## Y2Ru2Al [C2/c], (11-1) surface
r2SCAN meta-GGA results
remark: on (11−1), with the saddle 0.77 eV below the gas
r²SCAN barrier height Eb for dissociative chemisorption of gaseous N2: 0.00 eV